[r2SCAN with spin–orbit coupling] ordered Bi2Te1.5Se1.5 (space group R3m), electron transport (remark: The undoped crystal's own electrons and holes change the coefficient by 10 μV/K or more up to 10¹⁹ per cm³ at 300 K, up to 10¹⁹ at 600 K and up to 10²⁰ at 900 K, and the second set's often at heavier doping and lower temperature too. Those values, of which some even have their sign reversed, hang on the gap, and on giving electrons and holes the same relaxation time. r2SCAN usually makes a gap too narrow. HSE06 gives these bands a gap of 0.17 eV): absolute Seebeck coefficient S(T = 900 K) at doping level N = 1e+18 cm⁻³ = -5 μV/K, absolute Seebeck coefficient S(T = 900 K) at doping level N = 1e+19 cm⁻³ = -28 μV/K
[HSE06 with spin–orbit coupling] Rb2Pd3S4 (space group Fmmm), p-type carriers: absolute Seebeck coefficient S(T = 900 K) at doping level N = 1e+18 cm⁻³ = 772 μV/K, absolute Seebeck coefficient S(T = 900 K) at doping level N = 1e+19 cm⁻³ = 574 μV/K, absolute Seebeck coefficient S(T = 900 K) at doping level N = 1e+20 cm⁻³ = 375 μV/K, absolute Seebeck coefficient S(T = 900 K) at doping level N = 1e+21 cm⁻³ = 176 μV/K
[r2SCAN with spin–orbit coupling] zirconium diarsenide (space group Pnma), p-type carriers (remark: The undoped crystal's own electrons and holes change the coefficient by 10 μV/K or more up to 10²⁰ per cm³ at 300 K, up to 10²¹ at 600 K and up to 10²¹ at 900 K, and the second set's often at heavier doping and lower temperature too. Those values, of which some even have their sign reversed, hang on the overlap, and on giving electrons and holes the same relaxation time. r2SCAN can close a real gap. HSE06 gives these bands no gap): absolute Seebeck coefficient S(T = 900 K) at doping level N = 1e+18 cm⁻³ = -11 μV/K, absolute Seebeck coefficient S(T = 900 K) at doping level N = 1e+20 cm⁻³ = -7 μV/K
[HSE06 with spin–orbit coupling] Ba2LaAuO6 (space group Fm-3m), holes: absolute Seebeck coefficient S(T = 900 K) at doping level N = 1e+18 cm⁻³ = 884 μV/K, absolute Seebeck coefficient S(T = 900 K) at doping level N = 1e+19 cm⁻³ = 686 μV/K, absolute Seebeck coefficient S(T = 900 K) at doping level N = 1e+20 cm⁻³ = 488 μV/K, absolute Seebeck coefficient S(T = 900 K) at doping level N = 1e+21 cm⁻³ = 294 μV/K
[r2SCAN with spin–orbit coupling] HfGeTe (space group P4/nmm), holes (remark: The undoped crystal's own electrons and holes change the coefficient by 10 μV/K or more up to 10²¹ per cm³ at 300 K, up to 10²¹ at 600 K and up to 10²¹ at 900 K, and the second set's often at heavier doping and lower temperature too. Those values, of which some even have their sign reversed, hang on the overlap, and on giving electrons and holes the same relaxation time. r2SCAN can close a real gap. HSE06 gives these bands no gap): absolute Seebeck coefficient S(T = 900 K) at doping level N = 1e+18 cm⁻³ = 4 μV/K, absolute Seebeck coefficient S(T = 900 K) at doping level N = 1e+19 cm⁻³ = 4 μV/K, absolute Seebeck coefficient S(T = 900 K) at doping level N = 1e+20 cm⁻³ = 4 μV/K, absolute Seebeck coefficient S(T = 900 K) at doping level N = 1e+21 cm⁻³ = 8 μV/K
[HSE06 with spin–orbit coupling] VFe4AlSi2 (space group R-3m), electron transport: absolute Seebeck coefficient S(T = 900 K) at doping level N = 1e+18 cm⁻³ = -745 μV/K, absolute Seebeck coefficient S(T = 900 K) at doping level N = 1e+19 cm⁻³ = -696 μV/K, absolute Seebeck coefficient S(T = 900 K) at doping level N = 1e+20 cm⁻³ = -499 μV/K, absolute Seebeck coefficient S(T = 900 K) at doping level N = 1e+21 cm⁻³ = -305 μV/K
[HSE06 with spin–orbit coupling] Ti2Pt2InSb (space group I-42d), p-type carriers: absolute Seebeck coefficient S(T = 900 K) at doping level N = 1e+18 cm⁻³ = 609 μV/K, absolute Seebeck coefficient S(T = 900 K) at doping level N = 1e+19 cm⁻³ = 564 μV/K, absolute Seebeck coefficient S(T = 900 K) at doping level N = 1e+20 cm⁻³ = 368 μV/K, absolute Seebeck coefficient S(T = 900 K) at doping level N = 1e+21 cm⁻³ = 175 μV/K
[HSE06 with spin–orbit coupling] Ba3TiSn2O9 (space group P-3m1), p-type carriers: absolute Seebeck coefficient S(T = 900 K) at doping level N = 1e+18 cm⁻³ = 841 μV/K, absolute Seebeck coefficient S(T = 900 K) at doping level N = 1e+19 cm⁻³ = 643 μV/K, absolute Seebeck coefficient S(T = 900 K) at doping level N = 1e+20 cm⁻³ = 445 μV/K, absolute Seebeck coefficient S(T = 900 K) at doping level N = 1e+21 cm⁻³ = 248 μV/K
[r2SCAN with spin–orbit coupling] AgAuTeSe3 (space group P21/m), p-type carriers (remark: The undoped crystal's own electrons and holes change the coefficient by 10 μV/K or more up to 10¹⁹ per cm³ at 300 K, up to 10²⁰ at 600 K and up to 10²⁰ at 900 K, and the second set's often at heavier doping and lower temperature too. Those values hang on the overlap, and on giving electrons and holes the same relaxation time. r2SCAN can close a real gap. HSE06 gives these bands a gap of 0.28 eV): absolute Seebeck coefficient S(T = 900 K) at doping level N = 1e+18 cm⁻³ = 1 μV/K, absolute Seebeck coefficient S(T = 900 K) at doping level N = 1e+19 cm⁻³ = 13 μV/K
[r2SCAN with spin–orbit coupling] CaAlH5 (space group P21/c), electrons: absolute Seebeck coefficient S(T = 900 K) at doping level N = 1e+21 cm⁻³ = -59 μV/K
[HSE06 with spin–orbit coupling] BaCu2P4 (space group Fddd), electron transport: absolute Seebeck coefficient S(T = 900 K) at doping level N = 1e+19 cm⁻³ = -5 μV/K
[r2SCAN with spin–orbit coupling] Bi4As2S3 (space group P-3m1), p-type carriers (remark: The undoped crystal's own electrons and holes change the coefficient by 10 μV/K or more up to 10¹⁹ per cm³ at 300 K, up to 10²⁰ at 600 K and up to 10²⁰ at 900 K, and the second set's often at heavier doping and lower temperature too. Those values hang on the gap, and on giving electrons and holes the same relaxation time. r2SCAN usually makes a gap too narrow. HSE06 gives these bands a gap of 0.10 eV): absolute Seebeck coefficient S(T = 900 K) at doping level N = 1e+18 cm⁻³ = 29 μV/K, absolute Seebeck coefficient S(T = 900 K) at doping level N = 1e+19 cm⁻³ = 40 μV/K, absolute Seebeck coefficient S(T = 900 K) at doping level N = 1e+20 cm⁻³ = 131 μV/K
[r2SCAN with spin–orbit coupling] Bi4SiSe7 (space group P-3m1), p-type carriers (remark: The undoped crystal's own electrons and holes change the coefficient by 10 μV/K or more up to 10¹⁹ per cm³ at 300 K, up to 10²⁰ at 600 K and up to 10²¹ at 900 K, and the second set's often at heavier doping and lower temperature too. Those values, of which some even have their sign reversed, hang on the gap, and on giving electrons and holes the same relaxation time. r2SCAN usually makes a gap too narrow. HSE06 gives these bands a gap of 0.22 eV): absolute Seebeck coefficient S(T = 900 K) at doping level N = 1e+20 cm⁻³ = 41 μV/K
[HSE06 with spin–orbit coupling] CaIrIn4 (space group Pmma), electron transport: absolute Seebeck coefficient S(T = 900 K) at doping level N = 1e+18 cm⁻³ = 4 μV/K, absolute Seebeck coefficient S(T = 900 K) at doping level N = 1e+19 cm⁻³ = 4 μV/K, absolute Seebeck coefficient S(T = 900 K) at doping level N = 1e+20 cm⁻³ = 4 μV/K, absolute Seebeck coefficient S(T = 900 K) at doping level N = 1e+21 cm⁻³ = 8 μV/K
[HSE06 with spin–orbit coupling] β-CdP2 (space group P43212), holes: absolute Seebeck coefficient S(T = 900 K) at doping level N = 1e+18 cm⁻³ = 745 μV/K, absolute Seebeck coefficient S(T = 900 K) at doping level N = 1e+19 cm⁻³ = 547 μV/K, absolute Seebeck coefficient S(T = 900 K) at doping level N = 1e+20 cm⁻³ = 349 μV/K, absolute Seebeck coefficient S(T = 900 K) at doping level N = 1e+21 cm⁻³ = 158 μV/K
[r2SCAN with spin–orbit coupling] YAs3O9 (space group Cc), electron transport: absolute Seebeck coefficient S(T = 900 K) at doping level N = 1e+21 cm⁻³ = -47 μV/K